DFT results

r²SCAN run on ScVAl2B8 (P6mm, #183) finished: highest magnetic moment on any atom = 0.59 μ_B, spontaneous magnetization = 0.00 T, Fermi-level spin polarization magnitude = 0.00 %, energy by which FM order is favored over the best competing order = -14 meV per magnetic atom
r²SCAN run on ZrV(BO3)2 (R-3, #148) finished: highest magnetic moment on any atom = 2.28 μ_B, spontaneous magnetization = 0.00 T, energy by which FM order is favored over the best competing order = -5 meV per magnetic atom
r²SCAN run on Na2MnTiS4 (P2/m, #10) (remark: the magnetic order is undecided) finished: highest magnetic moment on any atom = 4.18 μ_B, spontaneous magnetization = 0.39 T, Fermi-level spin polarization magnitude = 100 %, energy by which FM order is favored over the best competing order = 3 meV per magnetic atom
r²SCAN run on HoCoSi (Pnma, #62) (remark: 4f moments left out) finished: highest magnetic moment on any atom = 0.99 μ_B, spontaneous magnetization = 0.00 T, Fermi-level spin polarization magnitude = 0.00 %, energy by which FM order is favored over the best competing order = -29 meV per magnetic atom
r²SCAN run on TlPb6BiNiSi6O21 (R32, #155) (remark: the magnetic order is undecided) finished: highest magnetic moment on any atom = 1.71 μ_B, spontaneous magnetization = 0.00 T, energy by which FM order is favored over the best competing order = 0.0 meV per magnetic atom
r2SCAN+U run on Nb5V4O12 (Pmn21, #31) finished: highest magnetic moment on any atom = 2.20 μ_B, spontaneous magnetization = 0.00 T, energy by which FM order is favored over the best competing order = -95 meV per magnetic atom
r2SCAN+U run on BaPb2Co3Ge3O12 (P63) (remark: the magnetic order is undecided) finished: highest magnetic moment on any atom = 2.49 μ_B, spontaneous magnetization = 0.00 T, energy by which FM order is favored over the best competing order = -1.4 meV per magnetic atom
r2SCAN+D4 run on GeNbTe3 (P3m1, #156) (remark: the magnetic order is undecided) finished: highest magnetic moment on any atom = 0.50 μ_B, spontaneous magnetization = 0.00 T, Fermi-level spin polarization magnitude = 0.00 %, energy by which FM order is favored over the best competing order = -1 meV per magnetic atom
r2SCAN+rVV10 run on Li3Ti3VPt4In4 (R3m, #160) finished: highest magnetic moment on any atom = 1.62 μ_B, spontaneous magnetization = 0.00 T, energy by which FM order is favored over the best competing order = -36 meV per magnetic atom
r²SCAN run on TaMnCo4 (P3m1) finished: highest magnetic moment on any atom = 3.41 μ_B, spontaneous magnetization = 1.47 T, Fermi-level spin polarization magnitude = 27 %, energy by which FM order is favored over the best competing order = 36 meV per magnetic atom
r2SCAN+rVV10 run on L12 La3In (Pm-3m) (remark: the magnetic order is undecided) finished: highest magnetic moment on any atom = 0.14 μ_B, spontaneous magnetization = 0.06 T, Fermi-level spin polarization magnitude = 15 %, energy by which FM order is favored over the best competing order = 1 meV per magnetic atom
r²SCAN run on Eu2Ag6Zn3In8 (R-3m) finished: highest magnetic moment on any atom = 6.90 μ_B, spontaneous magnetization = 0.00 T, Fermi-level spin polarization magnitude = 0.00 %, energy by which FM order is favored over the best competing order = -5 meV per magnetic atom